Computed values

Formula & Symmetry & Case & Functional & Remark & Result \\
\hline
Lu-Pd compound Lu$_4$Pd$_3$ & I4/mmm & (110) slab & DFT-r2SCAN & - & E$_{surf}$ 1.15 J m⁻² \\
AgZn2(AsO4)2 & P-1 & - & DFT-r2SCAN & - & site magnetic moment (max.) 0.47 μB; magnetisation μ$_{0M}$ 0.00 T; energy change from FM to the most stable non-FM ordering -5 meV per magnetic atom \\
thorium molybdenum telluride ThMo$_6$Te$_8$ & R$\bar{3}$ & - & DFT-r2SCAN & - & compression modulus 70 GPa \\
Cu$_{12}$Sr$_5$GeSi$_6$Se$_{24}$ & C2 & (11$\bar{1}$) slab & DFT-r2SCAN & may be polar & E$_{surf}$ 0.41 J m⁻² \\
dysprosium ruthenium beryllium silicide Dy$_2$Ru$_2$BeSi$_3$ & Amm2 & - & DFT-r2SCAN & - & ρ 7.58 g/cm3; N(E$_F$) 0.598 per eV per atom \\
GaLiRbCsAs$_2$ & Pbcm & - & HSE06+D3 & - & calculated band gap 1.47 eV \\
ThMgAsN & R-3m & - & DFT-r2SCAN & - & calculated minimum direct energy gap 1.72 eV \\
K2PdTe2 & Immm & interstitial H & the study of a defect (r2SCAN+rVV10, against HSE06's band edges) & - & E$_f$(defect) at E$_F$ = (E$_V$ + E$_C$)/2 for the most favorable chemical potentials 1.72 eV \\